HSE06 gives TaAg₃S₃Se (space group R3m, #160) an electron effective mass of 0.53 m0.

r²SCAN predicts that Y₄Sr₃O₉ (space group R3, #146) has an electron effective mass of 0.46 m0.

vdW-DF3-opt1 gives Sr2TlInCl2Br4 (space group Pm) an electron effective mass of 0.88 m0.

PBEsol predicts that Al₂GaLuSe₆ (space group R3m, #160) has an electron effective mass of 0.16 m0.

r2SCAN+D3(BJ) predicts that ZrSr₂Ba₄O₈ (space group I4/mmm, #139) has an electron effective mass of 0.62 m0.

PBEsol predicts that ordered Sc₀.₆₂₅Ga₀.₃₇₅N (space group P4mm, #99) (remark: doubtful) has an electron effective mass of 0.24 m0.

r²SCAN predicts that ordered NaSbS₀.₅TeSe₀.₅ (space group P1, #1) has an electron effective mass of 0.19 m0.

TASK predicts that CsNaSeF6 (space group P312) (remark: doubtful) has an electron effective mass of 3.89 m0.

TM gives Al₆GaBN₈ (space group P4̄m2, #115) an electron effective mass of 0.40 m0.

HSE06 gives LiLaNBr (space group R3m) an electron effective mass of 0.39 m0.

HISS gives Al₄PN₃ (space group Pm3̄m, #221) an electron effective mass of 0.28 m0.

PBEsol predicts that ZrAgPO₅ (space group C2/c, #15) has an electron effective mass of 0.55 m0.

OFR2 predicts that BaHN (space group I4mm) has an electron effective mass of 0.45 m0.

PBEsol gives AgNa₂Cl₃ (space group Immm, #71) an electron effective mass of 0.37 m0.

PBEsol gives CaMgSi (space group F-43m) an electron effective mass of 0.34 m0.

PBEsol predicts that CdZn4SSe4 (space group I-4m2) has an electron effective mass of 0.10 m0.

HSE06 gives Hg₃PbTe₄ (space group P4̄3m, #215) an electron effective mass of 0.20 m0.

HSE06+D3(BJ) predicts that Y₃LaTeSe₃At₄ (space group Cm, #8) (remark: doubtful) has an electron effective mass of 0.88 m0.

PBEsol gives Li6NI3 (space group P-3m1) an electron effective mass of 0.37 m0.

LDA predicts that Na₃SeO₄H (space group P4̄3m, #215) has an electron effective mass of 0.89 m0.

rVV10 gives MgS₂O₆ (space group R3, #146) an electron effective mass of 0.77 m0.

HSE06 predicts that Zn₂Pb₂BeTe₅ (space group R3m, #160) has an electron effective mass of 0.53 m0.

r²SCAN predicts that Mg₄BeSe₅ (space group I4̄, #82) has an electron effective mass of 0.21 m0.

r2SCAN+rVV10 gives AgLu₃O₆ (space group P1̄, #2) an electron effective mass of 1.32 m0.

WC predicts that AuNaRb₂O (space group P4/mmm, #123) has an electron effective mass of 0.35 m0.

r2SCAN+rVV10+SOC predicts that OsScNaH₆ (space group F4̄3m, #216) has an electron effective mass of 0.97 m0.

PBEsol gives V₂LuYO₈ (space group I4̄m2, #119) an electron effective mass of 1.10 m0.

PBEsol gives Cu₂BeCl₄ (space group I4̄2m, #121) an electron effective mass of 0.35 m0.

TPSS gives Ca₂P₂O₇ (space group C2/m, #12) an electron effective mass of 0.52 m0.

TM gives Al₃B₂As₅ (space group Imm2, #44) (remark: doubtful) an electron effective mass of 0.31 m0.

r2SCAN+D3(BJ)-ATM predicts that InAg₂LaO₄ (space group P3̄m1, #164) has an electron effective mass of 0.39 m0.

TASK predicts that Ba2MgCl6 (space group P-62m) has an electron effective mass of 0.59 m0.